At the SCAN level, Ni4AuCuSn2 (space group Amm2, no. 38) shows an electronic density of states near the Fermi level (within about 0.2 eV) of 0.566 states/eV per atom. At the optB88-vdW level, VReS3Se (space group P3m1, no. 156) (keeping the MoReS3Se lattice) shows an electronic density of states near the Fermi level (within about 0.2 eV) of 0.712 states/eV per atom, a spin polarization near EF of -5.01 % and a maximum atom-resolved spin moment of 0.594 μ_B. According to DFT (PBEsol), NaCuSc2Te4 (space group P4/mmm, no. 123) has an electronic density of states near the Fermi level (within about 0.2 eV) of 0.277 states/eV per atom. According to TPSS, fcc Ir has an electronic density of states near the Fermi level (within about 0.2 eV) of 0.946 states/eV per atom, an average electron speed at the Fermi level of 7.677 10⁵ m/s, an isotropic shear modulus μ (Hill approximation) of 235.4 GPa, a Young's modulus (Voigt–Reuss–Hill average) of 582.4 GPa, an elastic stiffness constant C11 of 616.4 GPa and an elastic stiffness constant C12 of 244.7 GPa. In experiments on Ir (Fm-3m), the shear modulus is 209 GPa (polycrystal, 298 K), the Young's modulus is 517 GPa (fcc, 293 K, static), the C11 is 580 GPa (single crystal, 300 K) and the C12 is 249 GPa (fcc). At the optB86b-vdW level, Li6CS (space group P-6m2, no. 187) shows an electronic density of states near the Fermi level (within about 0.2 eV) of 0.105 states/eV per atom. According to PBE+rVV10L, ilmenite (FeTiO3) has an electronic density of states near the Fermi level (within about 0.2 eV) of 0.441 states/eV per atom, a spin polarization near EF of -100 % and a maximum atom-resolved spin moment of 3.580 μ_B. Experiment gives it an ordered moment of 4 μB (for Fe, approximate, neutron diffraction). At the TPSS level, Na4CaCS (space group P-6m2) (remark: doubtful) shows an electronic density of states near the Fermi level (within about 0.2 eV) of 0.113 states/eV per atom. According to DFT-LDA, MnCoPd3Pt3 (space group P-4m2) (on the lattice of MnCoPd3Ni3) has an electronic density of states near the Fermi level (within about 0.2 eV) of 1.373 states/eV per atom, a spin polarization near EF of -17.56 % and a maximum atom-resolved spin moment of 3.285 μ_B. According to DFT-LDA, AlMoGeN (space group P-6m2, no. 187) (at a pressure of 1.5 GPa) has an electronic density of states near the Fermi level (within about 0.2 eV) of 0.476 states/eV per atom. At the DFT-LDA level, Ag3Cu2NiSn2 (space group Amm2, no. 38) (-1.5% (010) biaxial strain) shows an electronic density of states near the Fermi level (within about 0.2 eV) of 0.405 states/eV per atom. According to DFT (PBEsol), rock-salt LaP (-1.5% (001) biaxial strain) (remark: doubtful) has an electronic density of states near the Fermi level (within about 0.2 eV) of 0.123 states/eV per atom. According to PW91, cubic Laves phase HfNi2 has an electronic density of states near the Fermi level (within about 0.2 eV) of 0.641 states/eV per atom. According to r2SCAN meta-GGA, ScVH2 (space group Pmmm, no. 47) (keeping the ScNbH2 lattice) has an electronic density of states near the Fermi level (within about 0.2 eV) of 0.490 states/eV per atom. According to DFT (PBEsol), β-NiZn (space group Pm-3m, no. 221) has an electronic density of states near the Fermi level (within about 0.2 eV) of 0.575 states/eV per atom and an average electron speed at the Fermi level of 4.550 10⁵ m/s. At the r2SCAN meta-GGA level, Ba2HfZrP4 (space group P4mm, no. 99) (+2% (001) biaxial strain) (remark: doubtful) shows an electronic density of states near the Fermi level (within about 0.2 eV) of 0.065 states/eV per atom. At the r2SCAN meta-GGA level, BiFeO3 (space group R3c, no. 161) (+2% (10-10) biaxial strain) shows an electronic density of states near the Fermi level (within about 0.2 eV) of 0.353 states/eV per atom, a spin polarization near EF of -42.05 % and a maximum atom-resolved spin moment of 3.511 μ_B. Measurements on unstrained BiFeO3 (R3c) find an ordered moment of 3.75 μB (for Fe). According to DFT (PBE), Sr2NbAgO6 (space group Fm-3m, no. 225) has an electronic density of states near the Fermi level (within about 0.2 eV) of 0.271 states/eV per atom. At the DFT-LDA level, InH2F (space group P4/mmm, no. 123) (uniaxially strained by -1.5% along [001]) shows an electronic density of states near the Fermi level (within about 0.2 eV) of 0.069 states/eV per atom, an E_strained − E_unstrained of 2.731 meV per atom and a uniaxial stress (+ tensile, − compressive) of -4.019 GPa. According to PBE+D3(BJ), TaS2 (space group R-3m, no. 166) (-1% (0001) biaxial strain) has an electronic density of states near the Fermi level (within about 0.2 eV) of 0.454 states/eV per atom, an E_strained − E_unstrained of 2.666 meV per atom and a direction-averaged in-plane stress σip (positive for tension) of -2.173 GPa. According to DFT-LDA, SbGa2AlN4 (space group Pm, no. 6) (remark: doubtful) has an electronic density of states near the Fermi level (within about 0.2 eV) of 0.065 states/eV per atom. According to DFT-LDA, GaAlSe3 (space group R-3, no. 148) (remark: doubtful) has an electronic density of states near the Fermi level (within about 0.2 eV) of 0.012 states/eV per atom. According to DFT (PBEsol), Co5Ge2Si3 (space group P4/mmm, no. 123) (at a pressure of 4 GPa) has an electronic density of states near the Fermi level (within about 0.2 eV) of 0.628 states/eV per atom, a spin polarization near EF of -25.86 % and a maximum atom-resolved spin moment of 0.534 μ_B. At the DFT (PBEsol) level, Ti3ZrSi4 (space group Pmmm) (+1.6% biaxial strain in the (010) plane) shows an electronic density of states near the Fermi level (within about 0.2 eV) of 0.543 states/eV per atom, an E_strained − E_unstrained of 4.574 meV per atom and a direction-averaged in-plane stress σip (positive for tension) of 3.020 GPa. At the DFT (PBEsol) level, HfPdTe2S2 (space group P2/m) shows an electronic density of states near the Fermi level (within about 0.2 eV) of 0.277 states/eV per atom. At the DFT-LDA level, α-CsCrCl3 (in the ferromagnetic phase) shows an electronic density of states near the Fermi level (within about 0.2 eV) of 0.638 states/eV per atom, a spin polarization near EF of 100 % and a maximum atom-resolved spin moment of 3.647 μ_B. In experiments on CsCrCl3 (phase not stated), the ordered moment is 3.2 μB (for Cr, neutron diffraction). According to DFT (PBEsol), SrCa6Ge (space group P4/mmm, no. 123) (keeping the SrCa6Pb lattice) (remark: doubtful: the k-mesh, or the interpolation on it, may be too coarse) has an electronic density of states near the Fermi level (within about 0.2 eV) of 0.857 states/eV per atom. According to SCAN, InSbTe3 (space group Immm, no. 71) (at a pressure of 6 GPa) (remark: doubtful) has an electronic density of states near the Fermi level (within about 0.2 eV) of 0.327 states/eV per atom. At the revTPSS level, TiCo (space group R-3m, no. 166) shows an electronic density of states near the Fermi level (within about 0.2 eV) of 0.998 states/eV per atom and an average electron speed at the Fermi level of 3.792 10⁵ m/s. At the DFT-LDA level, Ni4GeSi3 (space group R3) (-1.5% biaxial strain in the (10-10) plane) shows an electronic density of states near the Fermi level (within about 0.2 eV) of 0.351 states/eV per atom. At the RPBE+U level, HgBa2CdO4 (space group P4/mmm, no. 123) (keeping the HgBa2CuO4 lattice) shows an electronic density of states near the Fermi level (within about 0.2 eV) of 0.264 states/eV per atom. At the revTPSS level, Ru2PtNiAl4 (space group R-3m) shows an electronic density of states near the Fermi level (within about 0.2 eV) of 0.365 states/eV per atom. According to DFT (PBEsol), HfZrCuAl (space group F-43m, no. 216) has an electronic density of states near the Fermi level (within about 0.2 eV) of 1.624 states/eV per atom and an average electron speed at the Fermi level of 2.333 10⁵ m/s.